DFT results

CoPdZn10 (C2/m)
functional: r2SCAN
frequency of the lowest Γ-point optical mode (negative values denote imaginary frequencies): 90.89 1/cm

tantalum(II) oxide (#166), under 8 GPa pressure
functional: r2SCAN
frequency of the lowest Γ-point optical mode (negative values denote imaginary frequencies): 222.9 1/cm

Ba2CuO3 (#71), uniaxial [001] strain of +1%
functional: PBEsol
frequency of the lowest Γ-point optical mode (negative values denote imaginary frequencies): 88.37 1/cm

In3GaSe3S (#8), under 6 GPa pressure
functional: rVV10
frequency of the lowest Γ-point optical mode (negative values denote imaginary frequencies): 41.22 1/cm

Ta5Au (C2/m)
functional: PBEsol
frequency of the lowest Γ-point optical mode (negative values denote imaginary frequencies): 94.45 1/cm

Ga3AlAs2Sb2 (R3m), +2% uniaxial strain along [1-100]
functional: GAM
frequency of the lowest Γ-point optical mode (negative values denote imaginary frequencies): 42.63 1/cm

AlB2N3 (#186), under 8 GPa pressure
functional: r2SCAN
frequency of the lowest Γ-point optical mode (negative values denote imaginary frequencies): 125.9 1/cm
orientation-averaged phonon thermal conductivity at 300 K: 119.8 W/mK
phonon thermal conductivity κ_ph in the plane normal to c at 300 K: 141.2 W/mK
c-axis component of the lattice thermal conductivity tensor at 300 K: 76.97 W/mK
lattice thermal conductivity (κ_xx + κ_yy + κ_zz)/3 at 300 K with one isotope per element: 128.0 W/mK

zinc metavanadate (#38), under 4 GPa pressure
functional: r2SCAN+D3(BJ)
frequency of the lowest Γ-point optical mode (negative values denote imaginary frequencies): -63.11 1/cm
direction-averaged optical dielectric constant: 3.929
zero-frequency electronic refractive index (directional average): 1.982

c-boron monophosphide, +1.5% shear, axes [110] and [001]
functional: PBEsol+D3(BJ)
frequency of the lowest Γ-point optical mode (negative values denote imaginary frequencies): 821.1 1/cm

BaSrW2O8 (#119)
functional: HSE06
frequency of the lowest Γ-point optical mode (negative values denote imaginary frequencies): 62.68 1/cm

Li2Ga (#63)
functional: LDA
frequency of the lowest Γ-point optical mode (negative values denote imaginary frequencies): 74.30 1/cm

TaRuIrCu (#47)
functional: PBEsol
frequency of the lowest Γ-point optical mode (negative values denote imaginary frequencies): 113.2 1/cm
λ_e-ph: 0.373
electron mean free path λ (300 K): 5.194 nm